Computed values

formula	symmetry	system	functional	result
CoAg	P-6m2	-	DFT (PBEsol)	density of states within about 0.2 eV of the Fermi level 1.187 states/eV per atom; mean Fermi velocity 2.981 10⁵ m/s; spin polarisation near the Fermi level -74.50 %; largest spin moment on one atom 1.808 μB
Al4GeO8	C2/m	(001) surface, 15.1 Å film	PBE0@PBE	calculated band gap 4.63 eV
ε-lutetium sulfide	-	(0001) surface, thickness t = 6.0 Å	DFT (r2SCAN)	ionization energy 4.88 eV
copper metavanadate	P-1	(1 0 0) surface, thickness t = 10.4 Å	MACE-MPA-0 (machine-learned potential)	surface energy 0.34 J/m2